Simulation summary

Task: estimate the r²SCAN result for an In atom (neighbours O at 2.08, 2.13 and 2.15 Å; H at 2.19 Å; nearest metal Zn at 3.00 Å; 1.81 Å from the defect) with the most spin in its sphere at an O vacancy holding one H (charge 0; as H on metal; the missing O was bonded to 1 In, 1 Ga and 1 Zn; nearest metals In at 1.8 Å, Zn at 2.0 Å, Ga at 2.3 Å, In at 3.7 Å and Zn at 4.1 Å) in amorphous InGaZnO4 of low density (4.75 g/cm³) (remark: a learned potential made the glass; this form is never the stable one in HSE06).
Answer: net s spin on the atom (in its PAW sphere) 0.137 electrons, net p spin on the atom (in its PAW sphere) 0.067 electrons and net d spin on the atom (in its PAW sphere) 0.001 electrons